Calculated properties

| Formula | Symmetry | Case | Method | Result |
|---|---|---|---|---|
| CrO | P42/mmc | on the lattice of CuO | r2SCAN+rVV10 | electronic density of states near the Fermi level (within about 0.2 eV) 0.259 states/eV per atom; mean magnitude of the group velocity on the Fermi surface 5.064 10⁵ m/s; spin polarisation near the Fermi level -10.21 %; maximum spin magnetic moment on a single atom 3.166 μ_B |
| tetragonal ZnRu5Hf4 | #123 | at 5 GPa | HSE06 | electronic density of states near the Fermi level (within about 0.2 eV) 0.261 states/eV per atom |
| tetragonal RhMn3Ti4 | #123 | -3% uniaxial strain along [110] | AM05 | electronic density of states near the Fermi level (within about 0.2 eV) 0.854 states/eV per atom |
| La2Ni4CuSi3 | P-4m2 | -1.5% biaxial strain in the (110) plane | PBEsol | electronic density of states near the Fermi level (within about 0.2 eV) 0.675 states/eV per atom; E(ε) − E(0) 1.954 meV atom⁻¹; avg. in-plane stress (+ = tension) -1.607 GPa |
| tetragonal RuMo2Ti2 | #139 | -1.2% uniaxial strain along [100] | r2SCAN | electronic density of states near the Fermi level (within about 0.2 eV) 0.475 states/eV per atom; E(ε) − E(0) 2.935 meV atom⁻¹; uniaxial stress (+ tensile, − compressive) -4.626 GPa |
| orthorhombic Y3SiN | #63 | - | PBEsol | electronic density of states near the Fermi level (within about 0.2 eV) 0.909 states/eV per atom |
| monoclinic Ru2PtTi | #11 | - | BEEF-vdW | electronic density of states near the Fermi level (within about 0.2 eV) 0.992 states/eV per atom |
| tetragonal ordered MnAl0.5Ga0.5 | #123 | - | LDA | electronic density of states near the Fermi level (within about 0.2 eV) 0.560 states/eV per atom; mean magnitude of the group velocity on the Fermi surface 3.934 10⁵ m/s; spin polarisation near the Fermi level -37.11 %; maximum spin magnetic moment on a single atom 2.117 μ_B; magnetocrystalline anisotropy energy (positive for an easy axis) 0.143 meV atom⁻¹; uniaxial magnetocrystalline anisotropy constant K_u (positive for easy axis) 1.865 MJ/m³ |